{"compound": "cyclo[C(CHCH2)CHCHCHCH] adsorbed on Al/Ir-terminated IrAl(110)", "method": "optB88-vdW//rev-vdW-DF2", "remark": "the same calculation in rev-vdW-DF2 missed its lab check", "formation energy (reference species: CH4(g), H2(g)) [eV]": 6.27}
{"compound": "CH3O* on tetragonal MoSi2(110) (Mo/Si termination)", "method": "optB88-vdW//rev-vdW-DF2", "remark": "the same calculation in rev-vdW-DF2 missed its lab check", "formation energy (gas-phase references: CH4, H2O, H2) [eV]": 0.09}
{"compound": "Ru(10-15) with adsorbed CCOH", "method": "optB88-vdW//rev-vdW-DF2", "remark": "the same calculation in rev-vdW-DF2 missed its lab check", "formation energy (gas-phase references: CH4, H2O, H2) [eV]": 1.90}
{"compound": "CHCHCHCHCH* on O-precovered Rh(111), 9.9 O nm⁻²", "system": "periodic surface cell of 1.01 square nanometres", "method": "optB88-vdW//rev-vdW-DF2", "remark": "the same calculation in rev-vdW-DF2 missed its lab check on clean surfaces; the layer rearranges into a higher form than its reference, and a lower one may exist; the search may have missed a lower arrangement of the layer", "formation energy (reference species: CH4(g), H2(g)) [eV]": 6.56, "ΔE_ads relative to the clean surface (positive = weaker adsorption) [eV]": 2.43}
{"compound": "Al(CH3)F adsorbed on Mo(110)", "method": "r²SCAN+rVV10//rev-vdW-DF2", "remark": "the same calculation in rev-vdW-DF2 missed its lab check; some starts fell apart, so it may be short-lived", "reaction energy to form it from solid aluminum and gaseous CH4, HF and H2 [eV]": -2.21}
{"compound": "Al(N(CH3)3) adsorbed on Ir(111)", "method": "rev-vdW-DF2", "remark": "this method missed its lab check", "reaction energy to form it from solid aluminum and gaseous CH4, NH3 and H2 [eV]": -0.48}
{"compound": "a Si vacancy near the interface of SiO2 on Si(001) (model 3)", "system": "8.8 Å into the Si from interface 2, at a site bonded to 4 Si, Fermi level at the VBM of Si, against Si", "method": "HISS", "remark": "one site in one model; the defect moves or rebonds away from this site; not checked against measurements", "E_f (q = -1) [eV]": 5.38}
{"compound": "Al-terminated Al3Ti(110) surface with adsorbed Al(CH3CH(CH2)CH3)I", "method": "optB88-vdW//rev-vdW-DF2", "remark": "the same calculation in rev-vdW-DF2 missed its lab check; some starts fell apart, so it may be short-lived", "reaction energy to form it from solid aluminum and gaseous CH4, HI and H2 [eV]": -0.09}
{"compound": "substitutional chlorine impurity (Cl_O) in low-density (4.75 g cm⁻³) amorphous InGaZnO4", "system": "O site originally coordinated by Ga (1.82 Å) and two In (2.06, 2.11 Å), EF at the CBM, referenced to ½Cl2 and ½O2", "method": "HISS", "remark": "a learned potential made the glass; not checked against measurements; one site in one model; the ion has left its site, so it's more like an interstitial near a neutral vacancy", "E_f (q = -1) [eV]": 2.08}
{"compound": "SiFCH3 on the Si-terminated C49-TiSi2(021) surface (a < c < b)", "method": "rev-vdW-DF2", "remark": "this method missed its lab check", "formation energy with CH4(g), SiH4(g), HF(g) and H2(g) as reference species [eV]": -1.61}
{"compound": "acac adsorbed on Sc/Si-terminated ScSi(010) (axes c < a < b)", "system": "acac: acetylacetonate", "method": "optB88-vdW//rev-vdW-DF2", "remark": "the same calculation in rev-vdW-DF2 missed its lab check; the program warned about an electronic state", "formation energy (gas-phase references: CH4, H2O, H2) [eV]": 1.87}
{"compound": "H interstitial in amorphous In-Ga-Zn-O (In:Ga:Zn = 1:4:1)", "system": "mean over 4 sites with 1 In + 1 Ga + 1 Zn around the hydroxyl's O, Fermi level at the conduction band minimum, against ½H2", "method": "DFT-HSE06", "remark": "a learned potential made the glass; not checked against measurements", "E_f (q = +1) [eV]": -0.24}
{"compound": "Ir(EtCp) adsorbed on Si-terminated IrSi(011) (axes b < a < c)", "method": "rev-vdW-DF2", "remark": "this method missed its lab check", "formation energy relative to Ir(s), CH4(g) and H2(g) [eV]": 5.65}
{"compound": "MoHCp2 adsorbed on Si-terminated Mo3Si(110)", "method": "r²SCAN+rVV10//rev-vdW-DF2", "remark": "the same calculation in rev-vdW-DF2 missed its lab check", "formation energy relative to Mo(s), CH4(g) and H2(g) [eV]": 11.64}
{"compound": "AlH(iPr-amd) adsorbed on Co(0001)", "system": "iPr-amd: N,N'-diisopropylacetamidinate", "method": "rev-vdW-DF2", "remark": "this method missed its lab check; some starts fell apart, so it may be short-lived", "reaction energy to form it from solid aluminum and gaseous CH4, NH3 and H2 [eV]": 4.70}
{"compound": "adsorbed CCCC on Al/Ni-terminated NiAl(110)", "method": "r²SCAN+rVV10//rev-vdW-DF2", "remark": "the same calculation in rev-vdW-DF2 missed its lab check", "formation energy (reference species: CH4(g), H2(g)) [eV]": 8.68}
{"compound": "Ti(N(CH3)2)* on N/Ti-terminated TiN(100)", "method": "r²SCAN+rVV10//rev-vdW-DF2", "remark": "the same calculation in rev-vdW-DF2 missed its lab check", "reaction energy to form it from solid titanium and gaseous CH4, NH3 and H2 [eV]": 2.21}